Formula & Symmetry & Case & Method & Result \\
\hline
SnSi2O6 & C2 & -0.5% uniaxial strain along [100] & DFT-PBE & strain energy 0.095 meV atom⁻¹; uniaxial stress (+ tensile, − compressive) -0.216 GPa \\
intermetallic CoFe & P$\bar{6}$m2 & -0.5% biaxial strain in the (0001) plane & SevenNet-l3i5 (machine-learned potential) & strain energy 0.800 meV atom⁻¹; average in-plane normal stress (+ tensile, − compressive) -2.422 GPa \\
GeSb$_2$Se$_4$ & - & 2D sheet, -1% uniaxial strain in its plane, at right angles to a shortest lattice vector & rev-vdW-DF2 & strain energy 0.548 meV atom⁻¹; uniaxial membrane stress (negative in compression) -0.876 N/m \\
HfSSe & P3m1 & +1.5% biaxial strain in the (0001) plane & DFT (LDA) & strain energy 4.814 meV atom⁻¹; average in-plane normal stress (+ tensile, − compressive) 2.279 GPa \\
Rb$_2$Zn$_3$GeAs$_4$ & C222 & -1% biaxial strain in the (001) plane & DFT-PBEsol & strain energy 0.847 meV atom⁻¹; average in-plane normal stress (+ tensile, − compressive) -0.489 GPa \\
B2 PtAl & - & +1.5% biaxial strain in the (001) plane & PET-OMAD-S (machine-learned potential) & strain energy -3.028 meV atom⁻¹; average in-plane normal stress (+ tensile, − compressive) -2.870 GPa \\
W2MoSi6 & C222 & +0.5% biaxial strain in the (001) plane & DFT-PBEsol & strain energy 0.902 meV atom⁻¹; average in-plane normal stress (+ tensile, − compressive) 2.148 GPa \\
InGaPAs & P3m1 & +3% biaxial strain in the (0001) plane & GFN1-xTB (tight binding) & strain energy 15.91 meV atom⁻¹; average in-plane normal stress (+ tensile, − compressive) 3.312 GPa \\
Zn$_2$SnGeN$_4$ & Pc & +0.75% uniaxial strain along [001] & PET-MAD-S 1.6 (machine-learned potential) & strain energy 0.448 meV atom⁻¹; uniaxial stress (+ tensile, − compressive) 1.617 GPa \\
GeSi2O6 & C2 & -1% biaxial strain in the (001) plane & DFT-PBEsol & strain energy 0.925 meV atom⁻¹; average in-plane normal stress (+ tensile, − compressive) -0.770 GPa \\
intermetallic PtCu$_4$ & Immm & +1.6% biaxial strain in the (001) plane & MACE-MPA-0 (machine-learned potential) & strain energy 4.555 meV atom⁻¹; average in-plane normal stress (+ tensile, − compressive) 3.504 GPa \\
lead tin telluride PbSnTe$_2$ & Pmma & -1% biaxial strain in the (001) plane & DFT-PBEsol & strain energy 1.201 meV atom⁻¹; average in-plane normal stress (+ tensile, − compressive) -0.588 GPa \\
Ga$_2$AlBN$_4$ & Pm & -3% biaxial strain in the (001) plane, other dimensions held & DFT-PBEsol & strain energy 30.30 meV atom⁻¹; average in-plane normal stress (+ tensile, − compressive) -17.64 GPa \\
KLaNbO$_6$Ti & F$\bar{4}$3m, cubic & under uniaxial strain of +0.8% in the [111] direction & PET-MAD-S 1.6 (machine-learned potential) & strain energy 0.310 meV atom⁻¹; uniaxial stress (+ tensile, − compressive) 1.164 GPa \\
WMoN2 & Cc & -2% biaxial strain in the (001) plane & SevenNet-0 (machine-learned potential) & strain energy 18.56 meV atom⁻¹; average in-plane normal stress (+ tensile, − compressive) -14.90 GPa \\
ordered Zr$_{0.5}$Ti$_{0.5}$Se$_2$ & I$\bar{4}$m2 & +4.5% biaxial strain in the (001) plane, other dimensions held & PET-OMat-S (machine-learned potential) & strain energy 49.73 meV atom⁻¹; average in-plane normal stress (+ tensile, − compressive) 6.086 GPa \\
tantalum niobium carbide Ta$_5$NbC$_6$ & Pmmm & -3% biaxial strain in the (001) plane & CHGNet 0.3.0 (machine-learned potential) & strain energy 18.23 meV atom⁻¹; average in-plane normal stress (+ tensile, − compressive) -9.340 GPa \\
hexagonal-diamond Ge & P63/mmc & +2.4% uniaxial strain along [11-20] & GFN1-xTB (tight binding) & strain energy 3.560 meV atom⁻¹; uniaxial stress (+ tensile, − compressive) 1.857 GPa \\
1T-SnSe2 & P-3m1 & +1.5% biaxial strain in the (0001) plane & SevenNet-0+D3(BJ) (machine-learned potential) & strain energy 3.206 meV atom⁻¹; average in-plane normal stress (+ tensile, − compressive) 1.349 GPa \\
HfPtSSe$_3$ & - & 2D sheet, +3% biaxial strain in its plane & DFT-PBE & strain energy 16.64 meV atom⁻¹; mean in-plane 2D stress (positive = tensile) 2.195 N/m \\
yttrium scandium nitride Y$_3$Sc$_4$N$_7$ & C2/m & -3.6% biaxial strain in the (001) plane, other dimensions held & PET-OMat-S+D3(BJ) (machine-learned potential) & strain energy 51.33 meV atom⁻¹; average in-plane normal stress (+ tensile, − compressive) -19.87 GPa \\
ordered Cd$_{0.5}$Zn$_{0.5}$S & P$\bar{4}$m2 & +1% biaxial strain in the (110) plane, other dimensions held & SevenNet-l3i5 (machine-learned potential) & strain energy 1.871 meV atom⁻¹; average in-plane normal stress (+ tensile, − compressive) 1.271 GPa \\
Pd6SiGe2 & P3 & +2.4% biaxial strain in the (0001) plane, other dimensions held & MACE-MPA-0 (machine-learned potential) & strain energy -4.680 meV atom⁻¹; average in-plane normal stress (+ tensile, − compressive) 8.191 GPa \\
In$_2$Ga$_2$PSbAs$_2$ & C2 & +1.5% uniaxial strain along [010], other dimensions held & SevenNet-0+D3(BJ) (machine-learned potential) & strain energy 1.440 meV atom⁻¹; uniaxial stress (+ tensile, − compressive) 1.170 GPa \\
titanium niobium nitride Ti$_4$NbN$_5$ & I4/m & -3% biaxial strain in the (001) plane & DFT-r2SCAN & strain energy 44.31 meV atom⁻¹; average in-plane normal stress (+ tensile, − compressive) -25.89 GPa \\
T′-Nd2CuO4 & I4/mmm & -3% biaxial strain in the (001) plane, other dimensions held & MACE-MPA-0 (machine-learned potential) & strain energy 30.81 meV atom⁻¹; average in-plane normal stress (+ tensile, − compressive) -12.71 GPa \\
manganese iron zinc carbide Mn$_2$FeZnC & P4/mmm & -0.8% uniaxial strain along [001] & MACE-MPA-0 (machine-learned potential) & strain energy 0.699 meV atom⁻¹; uniaxial stress (+ tensile, − compressive) -2.444 GPa \\
Sn$_2$GeSiO$_8$ & Pm & +1.5% biaxial strain in the (001) plane & rigid-ion Morse (force field) & strain energy 5.250 meV atom⁻¹; average in-plane normal stress (+ tensile, − compressive) 5.315 GPa \\
indium aluminum arsenide In$_6$AlAs$_7$ & I$\bar{4}$m2 & -4.5% uniaxial strain along [110] & SevenNet-0 (machine-learned potential) & strain energy 6.923 meV atom⁻¹; uniaxial stress (+ tensile, − compressive) -1.553 GPa \\
ordered Mg$_{0.2}$Zn$_{0.8}$O & I$\bar{4}$m2 & -1.5% uniaxial strain along [001] & DFT-PBEsol & strain energy 0.506 meV atom⁻¹ \\
2H-WSe$_2$ & P6$_3$/mmc & +1% uniaxial strain along [11-20] & DFT (LDA) & strain energy 1.218 meV atom⁻¹; uniaxial stress (+ tensile, − compressive) 1.965 GPa \\
CuPt-ordered GaAlAs2 & R3m & +3.6% uniaxial strain along [0001], other dimensions held & DFT-PBEsol & strain energy 12.37 meV atom⁻¹; uniaxial stress (+ tensile, − compressive) 4.708 GPa \\